Calculated properties

Compound  System  Theory  Remark  Result
Σ5 (001) twist grain boundary in diamond-cubic Ge  -  DFT (PBEsol)  not checked against measurements  grain-boundary energy, γGB 0.603 J/m²
high-angle Σ5 (310)[001] symmetric tilt GB of fcc Ir  -  RPBE  the same calculation in r2SCAN missed its lab check  grain-boundary energy, γGB 1.519 J/m²
the Σ31 (651)[-111] symmetric tilt grain boundary in CsCl-type RhAl  -  RPBE  not checked against measurements  grain-boundary energy, γGB 1.182 J/m²
Σ51 [1-10](117) symmetric tilt boundary in a bicrystal of fcc copper  -  DFT (PBEsol)  the same calculation in r2SCAN missed its lab check  grain-boundary energy, γGB 0.835 J/m²
(40-45) twin interface in TaN (WC type)  -  RPBE  not checked against measurements; a lower structure may exist  grain-boundary energy, γGB 2.082 J/m²
Σ67 (337)[1-10] symmetric tilt grain boundary in rock-salt ZrN  -  RPBE  not checked against measurements; a lower structure may exist; may depend on the cell's size  grain-boundary energy, γGB 2.088 J/m²
Σ55 (756)[11-2] symmetric tilt grain boundary in bcc W  -  DFT (PBEsol)  the same calculation in r2SCAN missed its lab check  grain-boundary energy, γGB 2.616 J/m²
the (-122) twin boundary in monoclinic HfO2  -  hybrid DFT (HSE06)  not checked against measurements  grain-boundary energy, γGB 1.054 J/m²
Σ29 (423)[11-2] symmetric tilt grain boundary in rock-salt TiN  -  DFT (PBEsol)  not checked against measurements  grain-boundary energy, γGB 2.598 J/m²
Σ19 (331)[1-10] symmetric tilt grain boundary in fluorite NiSi2  -  DFT (r2SCAN)  not checked against measurements  grain-boundary energy γGB 0.654 J/m²; ΔV/A 0.19 angstrom
the Σ13 (431)[-111] symmetric tilt grain boundary in fcc Rh  -  DFT (r2SCAN)  this method missed its lab check  grain-boundary energy γGB 1.578 J/m²; ΔV/A 0.29 angstrom
the Σ5 (310)[001] symmetric tilt grain boundary in rock-salt HfN  -  RPBE  not checked against measurements; a lower structure may exist  grain-boundary energy, γGB 1.474 J/m²
the (101) twin boundary in C54 TiSi2  with a the shortest axis and c the longest  DFT (r2SCAN)  not checked against measurements  grain-boundary energy γGB 0.306 J/m²; ΔV/A -0.12 angstrom
Σ43 (556)[1-10] symmetric tilt grain boundary in bcc Nb  -  DFT (PBEsol)  the same calculation in r2SCAN missed its lab check; a lower structure may exist  grain-boundary energy, γGB 1.379 J/m²
non-symmetric (-4 7 -1)/(1 -6 13) boundary between C11b WSi2 crystallites misoriented by 67°  -  DFT (PBEsol)  not checked against measurements  grain-boundary energy γGB 2.2 J/m²
(211) twin interface in NiSi (MnP type)  -  DFT (PBEsol)  not checked against measurements  grain-boundary energy, γGB 0.672 J/m²
Σ17[1-10](334) symmetric tilt GB in BCC Mo  -  DFT (PBEsol)  the same calculation in r2SCAN missed its lab check  grain-boundary energy, γGB 1.948 J/m²
CsCl-type NiAl Σ3 (55-1)/(117)[1-10] asymmetric tilt grain boundary  -  DFT (PBEsol)  not checked against measurements; a lower structure may exist  grain-boundary energy, γGB 0.682 J/m²
the (30-31)[1-210] symmetric tilt grain boundary in hcp Os  -  RPBE  the same calculation in r2SCAN missed its lab check  grain-boundary energy, γGB 1.988 J/m²
Σ3 (22-1)/(001)[1-10] asymmetric tilt grain boundary in L12 Al3Sc  -  RPBE  not checked against measurements  grain-boundary energy, γGB 0.743 J/m²
(20-21) symmetric tilt boundary about the [1-210] axis in hexagonal close-packed Ti  -  DFT (PBEsol)  the same calculation in r2SCAN missed its lab check  grain-boundary energy, γGB 0.424 J/m²
the (32-53) twin boundary in hcp Ru  -  DFT (r2SCAN)  this method missed its lab check  grain-boundary energy γGB 2.134 J/m²; ΔV/A 0.25 angstrom
CsCl-type IrAl Σ13 (431)[-111] symmetric tilt grain boundary  -  RPBE  not checked against measurements  grain-boundary energy, γGB 1.139 J/m²
Σ = 59 (7-13) symmetric tilt grain boundary about the [11-2] axis in fcc Al  -  DFT (PBEsol)  the same calculation in r2SCAN missed its lab check  grain-boundary energy, γGB 0.556 J/m²